Simulation summary

the reaction RuO(PhEt)* → RuO* + PhEt* on Ru(0001), PhEt: ethylbenzene by rev-vdW-DF2 (remark: DFT didn't follow the whole path; an earlier saddle may be higher) → length of the breaking Ru-C bond in the transition state 3.43 angstrom, transition-state imaginary-mode wavenumber with immobile slab atoms, sign dropped 79 cm^-1, total net Bader charge of the adsorbed species in the TS geometry -1.00 e, zero-point energy contribution to the forward activation barrier -0.14 eV